Simulation summary

crystal	symmetry	system	method	remark	result	measured
CrO4Ta(1 0 0) surface	Cmmm, #65	slab thickness = 13.0 Å	PET-OMat-S (machine-learned potential)	-	surface energy γ 1.82 J/m^2	-
CaF4Mg	Cmmm, #65	Sb_Mg center, 1 of 4 replaced	HSE06@PBE	-	theoretical max. energy gap near E_F 2.989 eV; theoretical energy gap between occupied and unoccupied states 2.062 eV; net spin magnetization integrated over the cell 1 μ_B; largest local spin magnetic moment μ_spin 0.340 μ_B	-
Al5GaN6	R3, #146	-	r2SCAN	-	a 5.400 Å; c-axis lattice parameter 15.05 Å	-
MgZn2-type Re2Zr	-	N_i^× center, Re-rich limit, 36-atom supercell	PBEsol	-	defect formation energy 0.06 eV	-
Fe2PtCo	Pmmm	(110) surface, 8.5 Å film	PBEsol	-	net magnetic moment μ 1.96 μ_B/atom	-
Ru5Si3	Pbam	-	PET-OMat-S (machine-learned potential)	-	atomic volume 13.1 Å³ per atom	-
PbTe3Ti	R3m, #160	-	LDA	doubtful: it includes the strain energy of another functional's geometry	E_f -0.43 eV atom⁻¹	-
Al2Ga3Sb5	Cm, #8	V_Ga^× center (site 2 of 3), supercell of 30 atoms	PBEsol	-	average outward displacement of the defect's nearest neighbors -0.351 Å; max. displacement of host atoms 0.357 Å	-
LaO3Y	P3m1, #156	-	PBE	-	E_f -3.44 eV atom⁻¹	-
InGa3S4	P3m1	Cl substituting for S (site 3 of 4), 1 in 16	r2SCAN+D3(BJ)	doubtful: the moment doesn't fit the electron count, so bands are partly filled on this k-mesh	net spin magnetization integrated over the cell 0.556 μ_B; largest local spin magnetic moment μ_spin 0.073 μ_B	-
CuAl2-type FeSn2(1 0 1) surface	-	slab thickness = 10.2 Å	PBEsol	not the ground state	surface energy γ 0.93 J/m^2	-
SnCuO2	P4mm	sheet, 3 layers	rVV10	doubtful	work function Φ 5.43 eV	-
AlSb(1 1 0) surface	-	slab thickness = 8.7 Å	PBEsol	-	VBM depth below vacuum 4.89 eV	ionisation energy = 5.15 eV (single crystal, (110) face, photoelectric threshold)
rock-salt InN(0 0 1) surface	Fm-3m, #225	slab thickness = 9.3 Å	PBE	doubtful	electronic DOS in a window of about ±0.2 eV centered on the Fermi energy 0.062 states/eV per atom	-
hexagonal diamond Si(10-10) surface	P63/mmc, #194	slab thickness 13.3 Å, H-passivated	revTPSS	-	VBM depth below vacuum 4.58 eV	-
Mn2NiZn(1 1 0) surface	P4/mmm, #123	slab thickness = 8.2 Å	PBE	-	work function Φ 4.13 eV	-
tetradymite-type Sb2SeTe2	R-3m, #166	isolated sheet, layer count 2	revPBE+D3	-	electron affinity (EA) 4.25 eV	-
Ge3Ti5	P63/mcm, #193	Ge_Ti^× center (8-fold site), Ti-rich limit, 32-atom supercell	PBE	doubtful: it includes the strain energy of another functional's geometry	defect formation energy 3.90 eV	-
Mg2Se3Te3Zn4	P3m1, #156	Mg_i^× center, supercell of 36 atoms	HSE06@PBE	-	theoretical max. energy gap near E_F 0.879 eV; theoretical energy gap between occupied and unoccupied states 0.879 eV	-
Ag2Ni3Sn2	Cm	(010) surface, 8.0 Å film	LDA	-	theoretical bandgap energy 0.00 eV	-
AsO6PbSb(11-20) surface	P312, #149	slab thickness = 5.2 Å	PBE	-	electron affinity (EA) 4.00 eV	-
NbSi6W2(1 1 0) surface	C2/m, #12	slab thickness = 8.6 Å	PBE	-	electronic DOS in a window of about ±0.2 eV centered on the Fermi energy 0.435 states/eV per atom	-
In3SSe2	Cm, #8	isolated sheet, layer count 2	HSE06@PBE	-	theoretical bandgap energy 1.82 eV	-
matlockite-type BiClO	-	-	HSE06@PBE	-	theoretical minimum direct band gap 4.108 eV	smallest direct gap = 3.5 eV (298 K, optical absorption)
Se2V	P-3m1, #164	isolated sheet, layer count 2	PBE+D3(BJ)	not the ground state	energy of cleavage 0.62 J/m^2	-
GeNiSi	F-43m, #216	-	PBE	-	atomic volume 14.7 Å³ per atom	-
Mo5W2(1 0 0) surface	C2/m, #12	slab thickness = 14.0 Å	PBEsol	-	work function Φ 4.21 eV	-
Sr2PdO3	Immm	neutral O vacancy (next to 2 Pd), 30-atom cell, from the pure elements	PBE	-	defect formation energy 2.52 eV	-
B6Mn2Ti	R-3m, #166	-	r2SCAN+rVV10	doubtful	mixing enthalpy with respect to P6/mmm MnB2 and P6/mmm TiB2 20.26 meV per atom	-
CSi6Sn(11-20) surface	R3m, #160	slab thickness = 11.2 Å	r2SCAN+rVV10	-	electronic DOS in a window of about ±0.2 eV centered on the Fermi energy 0.230 states/eV per atom	-
PtSnTe4	P2/m, #10	Sn_Pt^× center, 24-atom cell, chemical potentials of the pure elements	PBE+D3(BJ)	-	defect formation energy 0.97 eV	-
rutile O2Ti	P42/mnm, #136	F_i^× center, O-rich limit, 24-atom supercell	RPBE	doubtful: it includes the strain energy of another functional's geometry	defect formation energy 1.80 eV	-